{"compound": "bare GaAs(110)", "system": "surface As atom (bonded to 2 Ga, and to O of the adsorbate; 0.1 Å above the adsorbate-free surface's top heavy atom) beside reacted H2O2 (split into H2O (on Ga) and O (on As and Ga)), coverage 0.74 per nm²", "method": "r2SCAN ΔSCF on r2SCAN+rVV10 geometries", "remark": "its lab check passed, but had no case like this; other products may be lower", "core-level As 3d5/2 binding-energy shift (relative to the substrate's own line) [eV]": 0.52, "initial-state part of the As 3d5/2 shift (relative to the substrate's own line) [eV]": 0.22, "final-state (screening) part of the As 3d5/2 shift (relative to the substrate's own line) [eV]": 0.30}